Computed values

compound, system, method, remark, result
F-terminated α-cristobalite SiO2(101) (4.9 F nm⁻²), "etch step (*O)3SiF + H2O(g) → (*O)2SiF(OH) + *OH (H2O breaking the Si-O back bond), 1.63 nm² cell", HSE06-D3(BJ)//r2SCAN+rVV10 with a ωB97M-V cluster correction, r2SCAN+rVV10 missed its lab check on barriers, activation barrier (from the adsorbed state) 1.36 eV; transition-state energy (relative to the separated reactants) 1.08 eV; reverse barrier 0.69 eV; overall barrier (largest rise from any state to a later one) 1.36 eV
amorphous MoO3 with 4.1 OH per nm² (a model of molybdenum's native oxide), "reaction O-H* + MoO2Cl2 → O-MoOCl2(OH)*, 1.46 nm² cell", optB88-vdW//r2SCAN+rVV10, "r2SCAN+rVV10 missed its lab check on barriers; an approximate top, which may be no true saddle; one patch of a glass that a learned potential made", activation barrier (from the adsorbed state) 0.59 eV; transition-state energy (relative to the separated reactants) -0.36 eV
phosphosilicate glass with one P to eight Si (modelled as Si32P4O74), "reaction P=O + NH3 → P(NH2)-OH of one molecule with one P=O bond, mean over 3 typical bonds", r2SCAN+rVV10, "barely checked against measurements; the glass is a bond-switching model; probably about 0.2 eV too low, to judge by coupled cluster on molecules; at some sites it includes the molecule's move from another atom, where it may react more easily", activation barrier (from the molecule's lowest state beside the bond) 1.84 eV
H-covered 4H-SiC(0001), "reaction SiH4(g) + H* → SiH3* + H2(g) (exchange with a surface group; the molecule's Si atom gives one of its own H atoms to the leaving group, and takes the surface's) at a surface Si atom, 0.98 nm² cell", ωB97M-V//r2SCAN+rVV10 with a CCSD(T) cluster correction, not checked against measurements; the saddle covers only part of the step, "activation barrier (from the adsorbed state) 2.57 eV; transition-state energy (relative to the separated reactants) 2.40 eV; reverse barrier (from the adsorbed products) 0.51 eV; overall barrier (largest rise from any state to a later one, desorption included) 2.57 eV"
a-Si3N4 with 4.3 F/nm² and 4.3 NH/nm², "reaction Ru(tmm)(CO)3 → Ru(tmm)(CO)2* + CO (Ru(tmm)(CO)3 = tricarbonyl(trimethylenemethane)ruthenium), 1.16 nm² cell", optB88-vdW//r2SCAN+rVV10, r2SCAN+rVV10 missed its lab check on barriers; its edge-sharing tetrahedra may be unusually reactive; one patch of a glass that a learned potential made; the slab has a lower form, activation barrier (from the adsorbed state) 1.82 eV; transition-state energy (relative to the separated reactants) 1.00 eV
otherwise clean GaN(11-20), "reaction NH2* → NH* + H* (decomposition of an adsorbed fragment; the group's H moves to a surface N atom that is three or more bonds from its site, and its N atom bonds to a surface Ga atom that is two bonds from its site) at two bonded surface atoms (Ga-NH2 and N-H), 1.14 nm² cell", rev-vdW-DF2//r2SCAN+rVV10, r2SCAN+rVV10 missed its lab check on barriers, activation barrier 1.60 eV; reverse barrier 0.07 eV
silicon (111) surface with one Si–H bond per top-layer atom, "reaction Si-H* + AlMe2(OiPr) → Si-AlMe(OiPr)* + CH4 (ligand exchange on a hydrogen-ended surface), 1.15 nm² cell", rev-vdW-DF2//r2SCAN+rVV10, not checked against measurements, "activation barrier (from the adsorbed state) 1.10 eV; transition-state energy (relative to the separated reactants) 0.58 eV; reverse barrier (from the adsorbed products) 1.48 eV; overall barrier (largest rise from any state to a later one, desorption included) 1.10 eV"
monoclinic HfO2(-111) with hydroxyl coverages of 2.3 OH/nm² (terminal) and 2.3 OH/nm² (bridging), "reaction O-H* + TiCl4 → O-TiCl3* + HCl (first ligand exchange), 1.31 nm² cell", HSE06-D3(BJ)//r2SCAN+rVV10, r2SCAN+rVV10 missed its lab check on barriers; a lower path may exist, activation barrier (from the adsorbed state) 0.40 eV; transition-state energy (relative to the separated reactants) -1.71 eV; reverse barrier (from the adsorbed products) 0.77 eV
pristine (100) surface of TiN, "reaction RuO4 → RuO4* (between the inhibitors) at a full inhibitor layer of benzotriazole (bound by benzotriazole → C6H4N3* + ½ H2; 5.0 per nm²), 1.78 nm² cell", r2SCAN+rVV10, "not checked against measurements; the adsorbed precursor is ionized, so this holds only at about one per cell; the top may be a constrained point on the way into the layer", activation barrier (from the adsorbed state) 2.80 eV
"In2O3(111) (bixbyite, Ia-3, clean surface)", "etch step CF4(g) → CF3 (on 1 O) + F (on 2 In) (CF4 breaking its C-F bond), 1.78 nm² cell", r2SCAN+rVV10, not checked against measurements, activation barrier (from the adsorbed state) 2.01 eV; transition-state energy (relative to the separated reactants) 1.67 eV; reverse barrier 3.99 eV; overall barrier (largest rise from any state to a later one) 2.01 eV
H-covered Si(001)-2×1, "reaction SiHCl(g) + H* → SiH2Cl* (insertion in a surface bond) at a surface Ge atom next to Ge, 2.36 nm² cell", ωB97M-V//r2SCAN+rVV10 with a CCSD(T) cluster correction, not checked against measurements; a lower path may exist, activation barrier (from the adsorbed state) 0.25 eV; transition-state energy (relative to the separated reactants) -0.45 eV; reverse barrier 2.07 eV
clean (111) facet of Cu, "reaction [CH2S]H* + RuO4 → [CH2S]ORuO2(OH)* at a full inhibitor layer of methanethiol (bound by MeSH → CH3S* + ½ H2; 6.1 per nm²), 1.48 nm² cell", r2SCAN+rVV10, "not checked against measurements; the adsorbed precursor is ionized, so this holds only at about one per cell", activation barrier (from the adsorbed state) 0.99 eV